Task: estimate the r²SCAN result for B on Si's site next to interstitial C in 4H-SiC [P63mc] (in its lowest form at each charge) (remark: not checked against measurements).
Answer: lowest of the three principal elastic dipole components, charge +1, Fermi level pinned to the VBM (positive = lattice dilation) -7.4 eV, middle principal elastic dipole moment at charge +1, Fermi level at VBM (sign convention: positive expands the crystal) -4.3 eV and largest principal value of the elastic dipole tensor in charge state +1 with the Fermi level at the VBM (positive for lattice expansion) 21.6 eV

Task: estimate the r²SCAN result for F on N's site next to S on N's site in wurtzite GaN [P63mc] (in its lowest form at each charge) (remark: not checked against measurements).
Answer: lowest of the three principal elastic dipole components, charge +1, Fermi level pinned to the VBM (positive = lattice dilation) 14.8 eV, middle principal elastic dipole moment at charge +1, Fermi level at VBM (sign convention: positive expands the crystal) 23.4 eV and largest principal value of the elastic dipole tensor in charge state +1 with the Fermi level at the VBM (positive for lattice expansion) 30.3 eV

Q: What does DD-r2SCAN give for Ga on In's site next to interstitial O in bixbyite In2O3 [Ia-3] (in its lowest form at each charge) (remark: not checked against measurements)?
A: The lowest of the three principal elastic dipole components, charge +2, Fermi level pinned to the VBM (positive = lattice dilation) is 1.8 eV, the middle principal elastic dipole moment at charge +2, Fermi level at VBM (sign convention: positive expands the crystal) is 4.6 eV and the largest principal value of the elastic dipole tensor in charge state +2 with the Fermi level at the VBM (positive for lattice expansion) is 14.3 eV.

Task: estimate the HSE06 result for the complex formed by a vacant selenium site and a substitutional indium impurity at the zinc site (Va_{Se}–In_{Zn}) in zinc-blende SeZn (most stable geometry for each charge state) (remark: the pair may not be bound; not checked against measurements).
Answer: lowest of the three principal elastic dipole components, charge +3, Fermi level pinned to the VBM (positive = lattice dilation) 15.8 eV, middle principal elastic dipole moment at charge +3, Fermi level at VBM (sign convention: positive expands the crystal) 16.1 eV and largest principal value of the elastic dipole tensor in charge state +3 with the Fermi level at the VBM (positive for lattice expansion) 16.1 eV

Q: What does DD-r2SCAN give for the complex formed by bismuth on a lattice site and gold on a lattice site (Bi_{Si}–Au_{Si}) in diamond cubic Si [#227] (most stable geometry for each charge state)?
A: The lowest of the three principal elastic dipole components, charge -1, Fermi level pinned to the VBM (positive = lattice dilation) is 6.4 eV, the middle principal elastic dipole moment at charge -1, Fermi level at VBM (sign convention: positive expands the crystal) is 13.0 eV and the largest principal value of the elastic dipole tensor in charge state -1 with the Fermi level at the VBM (positive for lattice expansion) is 15.4 eV.

Task: estimate the r²SCAN result for interstitial Pd in BN [F-43m] (in the lowest form on its migration path) (remark: not checked against measurements).
Answer: lowest eigenvalue of the elastic dipole tensor in charge state 0 (positive for lattice expansion) 41.7 eV, second-largest principal component of the elastic dipole tensor for charge state 0 (positive if the defect expands the lattice) 45.2 eV and P1 in the 0 charge state (elastic dipole principal values ordered P1 ≥ P2 ≥ P3, positive for dilatation of the crystal) 79.6 eV

Q: What does DD-r2SCAN give for C on Al's site next to C on O's site in α-Al2O3 [R-3c] (in its lowest form at each charge) (remark: the supercell may bias an open shell's anisotropy; not checked against measurements)?
A: The lowest eigenvalue of the elastic dipole tensor in charge state 0 (positive for lattice expansion) is -1.9 eV, the second-largest principal component of the elastic dipole tensor for charge state 0 (positive if the defect expands the lattice) is 2.3 eV and the P1 in the 0 charge state (elastic dipole principal values ordered P1 ≥ P2 ≥ P3, positive for dilatation of the crystal) is 14.4 eV.

Q: What does HSE06 give for Li on Mg's site next to Li on Mg's site in MgO [Fm-3m] (in its lowest form at each charge) (remark: the pair may not be bound; not checked against measurements)?
A: The lowest of the three principal elastic dipole components, charge -2, Fermi level pinned to the VBM (positive = lattice dilation) is 2.2 eV, the middle principal elastic dipole moment at charge -2, Fermi level at VBM (sign convention: positive expands the crystal) is 2.6 eV and the largest principal value of the elastic dipole tensor in charge state -2 with the Fermi level at the VBM (positive for lattice expansion) is 2.6 eV.

Task: estimate the HSE06 result for the complex formed by a vacant oxygen site and a substitutional lanthanum impurity at the hafnium site (Va_{O}–La_{Hf}) in zircon-type HfO4Si (most stable geometry for each charge state) (remark: not checked against measurements).
Answer: lowest of the three principal elastic dipole components, charge +1, Fermi level pinned to the VBM (positive = lattice dilation) 16.9 eV, middle principal elastic dipole moment at charge +1, Fermi level at VBM (sign convention: positive expands the crystal) 17.4 eV and largest principal value of the elastic dipole tensor in charge state +1 with the Fermi level at the VBM (positive for lattice expansion) 29.9 eV

Q: What does HSE06 give for the complex formed by a vacant silicon site and a vacant oxygen site (Va_{Si}–Va_{O}) in orthorhombic N2OSi2 [#36] (most stable geometry for each charge state) (remark: the spin is unsure; the supercell may bias an open shell's anisotropy; not checked against measurements)?
A: The lowest eigenvalue of the elastic dipole tensor in charge state 0 (positive for lattice expansion) is -0.5 eV, the second-largest principal component of the elastic dipole tensor for charge state 0 (positive if the defect expands the lattice) is 3.6 eV and the P1 in the 0 charge state (elastic dipole principal values ordered P1 ≥ P2 ≥ P3, positive for dilatation of the crystal) is 4.2 eV.

Task: estimate the r²SCAN result for the complex formed by a hydrogen interstitial and a vacant silicon site (H_{i}–Va_{Si}) in α-quartz O2Si (most stable geometry for each charge state) (remark: depends on the cell's size; not checked against measurements).
Answer: lowest of the three principal elastic dipole components, charge -1, Fermi level pinned to the VBM (positive = lattice dilation) -23.2 eV, middle principal elastic dipole moment at charge -1, Fermi level at VBM (sign convention: positive expands the crystal) -6.0 eV and largest principal value of the elastic dipole tensor in charge state -1 with the Fermi level at the VBM (positive for lattice expansion) 4.7 eV

Task: estimate the DD-r2SCAN result for the complex formed by a substitutional nitrogen impurity at the oxygen site and a substitutional hafnium impurity at the gallium site (N_{O}–Hf_{Ga}) in monoclinic Ga2O3 (most stable geometry for each charge state) (remark: the pair may not be bound; the supercell may bias an open shell's anisotropy; not checked against measurements).
Answer: lowest of the three principal elastic dipole components, charge +1, Fermi level pinned to the VBM (positive = lattice dilation) 9.7 eV, middle principal elastic dipole moment at charge +1, Fermi level at VBM (sign convention: positive expands the crystal) 13.1 eV and largest principal value of the elastic dipole tensor in charge state +1 with the Fermi level at the VBM (positive for lattice expansion) 14.9 eV